Computed values

Within ωB97M-V//r²SCAN+rVV10, atomic N adsorbed on α-cristobalite SiO2(101) with 4.9 single silanols per nm² (coverage 0.61 per nm², reacted: NH (with H from the surface, on O)) (remark: the same calculation in r2SCAN+rVV10 missed its lab check; other products may be lower) is found to have a reactive adsorption energy from the gas (negative if exothermic) of -1.62 eV.